First-principles data

| formula | theory | remark | log10 of the reaction probability per collision (100 °C, high-pressure limit) | log10 of the reaction probability per collision (200 °C, high-pressure limit) | log10 of the reaction probability per collision (300 °C, high-pressure limit) | log10 of the reaction probability per collision (400 °C, high-pressure limit) |
|---|---|---|---|---|---|---|
| gas-phase reaction GaF2I + HI → GaFI2 + HF | transition-state theory with Eckart tunneling on ωB97M-V//ωB97X-D3(BJ) | this method missed its lab check on rates; overstated, as the saddle lies below the reactants | -2.1 | -2.4 | -2.6 | -2.8 |